DFT results

DFT (r2SCAN) predicts that trigonal Cu$_2$RhO$_2$F (P$\bar{3}$m1) has a formation energy of -0.81 eV per atom.
hybrid DFT (HSE06) predicts that monoclinic ZrNbO$_4$ (C2/m) has a formation energy of -3.06 eV per atom.
r2SCAN+rVV10 predicts that triclinic GeV$_2$Se$_5$ (P$\bar{1}$) has a formation energy of -0.66 eV per atom.
DFT (r2SCAN) gives rhombohedral Y$_2$CoTi$_2$N$_5$ (R$\bar{3}$m) a formation energy of -1.39 eV per atom.
DFT (r2SCAN) gives orthorhombic SrTi$_3$Ag$_5$ (Cmcm) a formation energy of -0.11 eV per atom.
r2SCAN+U predicts that monoclinic Fe$_4$O$_5$ (C2) has a formation energy of -1.45 eV per atom.
r2SCAN+rVV10 predicts that triclinic Zn$_2$InO$_4$ (P$\bar{1}$) has a formation energy of -1.58 eV per atom.
r2SCAN+U predicts that tetragonal CuBeO$_2$ (P4$_2$/mmc) has a formation energy of -1.90 eV per atom.
DFT (r2SCAN) gives rhombohedral HgGaTe$_2$ (R$\bar{3}$m) a formation energy of -0.17 eV per atom.
DFT (r2SCAN) predicts that cubic Ba$_2$GeO$_3$ (P2$_1$3) has a formation energy of -2.43 eV per atom.
DFT (r2SCAN) predicts that tetragonal CaGa$_5$Si$_3$ (P4/nmm) has a formation energy of -0.07 eV per atom.
DFT (r2SCAN) predicts that tetragonal ThFeCH (P4$_2$/mmc) has a formation energy of -0.35 eV per atom.
DFT (r2SCAN) gives hexagonal Al$_3$O$_4$ (P6$_3$/mmc) a formation energy of -3.01 eV per atom.
DFT (r2SCAN) gives monoclinic Cs$_5$Li$_3$Al$_6$TiF$_{30}$ (Cm) a formation energy of -3.65 eV per atom.
r2SCAN+rVV10 predicts that triclinic Ti$_2$SiO$_6$ (P$\bar{1}$) has a formation energy of -3.23 eV per atom.
DFT (r2SCAN) gives monoclinic Ca$_2$CuTaO$_6$ (P2$_1$/c) a formation energy of -2.64 eV per atom.
DFT (r2SCAN) predicts that MgAl2Se4 (P-3m1) has a formation energy of -1.14 eV per atom.
r2SCAN+rVV10 predicts that rhombohedral HfSnO$_3$ (R$\bar{3}$) has a formation energy of -2.75 eV per atom.
DFT (r2SCAN) gives trigonal BaTaAg (P$\bar{3}$m1) a formation energy of 0.14 eV per atom.
r2SCAN+rVV10 gives Fe3Pd2Sb10 (P21212) a formation energy of -0.12 eV per atom.
DFT (r2SCAN) predicts that triclinic Na$_4$WSe$_4$S (P$\bar{1}$) has a formation energy of -0.96 eV per atom.
r2SCAN+U predicts that KSr2Ni2O6 (P1) has a formation energy of -1.84 eV per atom.
DFT (r2SCAN) gives monoclinic CaAuGaO$_4$ (C2/c) a formation energy of -1.77 eV per atom.
DFT (r2SCAN) predicts that Sc2Si (R-3) has a formation energy of -0.70 eV per atom.